Computed values

Formula  System  Theory  Remark  Result  observed
CrSi2-type TaGe2  (11-20) facet, film thickness 9.1 Å  vdW-DF3-opt1  doubtful  electronic DOS in a window of about ±0.2 eV centered on the Fermi energy 0.362 states/eV per atom  -
1T-PdSe2  ultrathin sheet, 1-layer  r2SCAN+rVV10  -  E_vac − E_CBM 4.90 eV  PdSe2 (Pbca): electron affinity 4.35 eV (nanostructure, 10.5 nm thick nanosheet)